Calculated properties

HSE gives Ca on Al's site next to Zn on Al's site in wurtzite AlN [P63mc] a pair binding energy (positive means attraction) for Ca(Al)¹⁺ + Zn(Al)⁰ ⇌ (Ca(Al)-Zn(Al))¹⁺ of 0.36 eV, a pair binding energy (positive means attraction) for Ca(Al)⁰ + Zn(Al)⁰ ⇌ (Ca(Al)-Zn(Al))⁰ of 0.41 eV, a pair binding energy (positive means attraction) for Ca(Al)⁰ + Zn(Al)¹⁻ ⇌ (Ca(Al)-Zn(Al))¹⁻ of 0.41 eV and a pair binding energy (positive means attraction) for Ca(Al)¹⁻ + Zn(Al)¹⁻ ⇌ (Ca(Al)-Zn(Al))²⁻ of -0.54 eV.
HSE gives a nearest-neighbor C(Ga)–Hᵢ pair in gallium(III) nitride (GaN) an E(0/2+) - E_VBM of 2.21 eV and an E_CBM - E(0/2+) of 0.99 eV.
r²SCAN with HSE06 band edges gives the point defect K(Ba) in NaBa₃TaO₆ [R-3c] a PL FWHM (300 K, electron capture, initial charge 0) of 0.67 eV.
r²SCAN+rVV10 with HSE06 band edges gives the point defect Cl(Se) in Si₂Se [Cmcm] (growth conditions giving the lowest defect formation energy) an E_f(q = +1, EF = E_VBM) of 1.39 eV, an E_f(q = 0, EF = E_VBM) of 1.50 eV and an E_f(q = -1, EF = E_VBM) of 2.08 eV.
r²SCAN+rVV10 gives the BaAs₂ (001) surface [Pc] (outermost layer As, subsurface As and BaAs, from the bulk band edges) a VBM depth below vacuum of 3.77 eV.
r²SCAN gives a random solid solution of As₀.₁₂₅Ga₁.₈₇₅O₃ [C2/m] a ⟨dNN(Ga–O)⟩ of 1.94 Å and a ⟨dNN(As–O)⟩ of 2.05 Å.
r²SCAN predicts that the (001) surface of juangodoyite Na2Cu(CO3)2 [P21/c] (ending in NaO over CO) has an O surface-atom displacement along the outward normal, referenced to the slab center of -0.17 Å and a Na surface-atom displacement along the outward normal, referenced to the slab center of -0.53 Å.
r²SCAN gives the phosphorus–zirconium anti-site defect pair in zirconium diphosphide (ZrP₂) [Pnma] (charge: 0) an energy cost of swapping two nearby atoms of 3.33 eV.
HSE predicts that a nearest-neighbor O(As)–Vac(As) pair in aluminum arsenide (AlAs) (remark: the host may rearrange around O_As–v_As(+1); O_As–v_As can rearrange into a lower defect) has a pair binding energy (positive means attraction) for O(As)¹⁺ + Vac(As)⁰ ⇌ (O(As)-Vac(As))¹⁺ of 0.94 eV.
r²SCAN+rVV10 with HSE06 band edges gives Si on Sn's site in Mg2SnSiAs4 [I-4] (in the growth that favours it most) an E_f(q = +2, EF = E_VBM) of 1.11 eV, an E_f(q = 0, EF = E_VBM) of 0.14 eV and an E_f(q = -2, EF = E_VBM) of 4.51 eV.
HSE gives the 1T-tin(IV) selenide (0001) surface (outermost layer Se, subsurface Sn, from the bulk band edges) a VBM depth below vacuum of 6.49 eV.
r²SCAN+rVV10 with HSE06 band edges gives the point defect N(Te) in kesterite-type Cu₂ZnGeTe₄ (growth conditions giving the lowest defect formation energy) a defect formation energy E^f for a mid-gap Fermi level of 2.64 eV.
r²SCAN predicts that the (100) surface of Pb4ZrTi3O12 [I4mm] (ending in ZrTi3O8 over Pb4O4, from the bulk band edges) has a VBM depth below vacuum of 5.61 eV.
r²SCAN with HSE06 band edges predicts that Fe on Te's site in Bi2Te2O5(TeO3)2 [P21/c] (site 4e at 0.04 0.16 0.25) (remark: further charges may be stable) has an emission bandwidth at 300 K for hole capture by a center of charge -2 of 0.60 eV.
r²SCAN gives the La₆FeCoIn₂ (001) surface [I4mm] (outermost layer La₄Co, subsurface Fe) a vacuum work function of 2.96 eV.
r²SCAN predicts that the ScIr₃B₂ (11-21) surface [P6/mmm] (outermost layer ScIr₂B₂, subsurface Ir) has a vacuum work function of 4.93 eV.
HSE gives a nearest-neighbor C(O)–Mg(Ga) pair in beta-gallium(III) oxide (remark: the host may rearrange around C_O–Mg_Ga(+3)) a total spin moment for q = +3 of 0 Bohr magnetons.
r²SCAN gives the Ba₂ScO₄ (103) surface [I4/mmm] (outermost layer half a layer of ScO, subsurface Ba) a surface energy per unit area of 0.88 J/m².
r²SCAN predicts that the μ-Ta₇Fe₆ (10-11) surface (outermost layer Ta, subsurface Fe) has a vacuum work function of 4.29 eV.
r²SCAN gives a self-localized electron in Li₈N₂Te [I4₁md] (remark: no self-trapped carrier was found) a trapping energy E_trap of 0.00 eV.
HSE gives the ZrRhBi (110) surface [F-43m] (outermost layer ZrRhBi, subsurface ZrRhBi, from the bulk band edges) an electron affinity χ of 2.87 eV.
r²SCAN with HSE06 band edges predicts that the point defect Siᵢ in CuSi₂P₃ [Cc] (remark: further charges may be stable) has a number of unpaired electrons per defect of charge +2 of 0.00, a number of unpaired electrons per defect of charge +1 of 1 and a number of unpaired electrons per defect of charge 0 of 0.00.
r²SCAN with HSE06 band edges gives the point defect Biᵢ in orthorhombic BVO a PL FWHM (300 K, electron capture, initial charge +5) of 0.59 eV.
r²SCAN gives the La₃AlTiS₇ (10-10) surface [P6₃] (outermost layer S, subsurface S and La) a local magnetic moment of the topmost Ti atoms of 1.20 Bohr magnetons.
r²SCAN with HSE06 band edges predicts that the point defect Li(Mg) in double perovskite Ba₂MgMoO₆ (growth conditions giving the lowest defect formation energy) has an E_f(q = -1, EF = E_VBM) of 1.62 eV.
HSE gives Hf₃TiS₈ [R-3m] a theoretical bandgap in the monolayer limit of 1.61 eV.
r²SCAN predicts that the (10-1) surface of Hf6C5 [C2/m] (ending in Hf6C5 over Hf6C5) has a surface energy per unit area of 2.01 J/m².
r²SCAN predicts that the point defect Vac(Nb)⁰ in Nb₅AlSb₂ [I4/mcm] (Wyckoff position 4b (0, 0.5, 0.25), in the Nb-rich limit) has a formation energy of the unrelaxed defect of 1.80 eV and a net magnetic moment change Δμ of 0.0 Bohr magnetons.
r²SCAN predicts that the Ag₂CuAsS₄ (110) surface [I-4] (outermost layer half a layer of AgCu, subsurface S, from the bulk band edges) has an electron affinity χ of 4.95 eV.
r²SCAN with HSE06 band edges gives the point defect F(S) in germanium(IV) sulfide (GeS₂) [I-42d] a PL FWHM (300 K, electron capture, initial charge +1) of 0.59 eV.
r²SCAN+rVV10 gives the MgCdTe₂ (001) surface [I-42d] (outermost layer Mg (out of MgCd), subsurface 2 Te, from the bulk band edges) an electron affinity χ of 4.67 eV.
r²SCAN predicts that the (100) surface of Ti8N5 [P-4m2] (ending in Ti4N2 over Ti4N3) has a vacuum work function of 3.39 eV.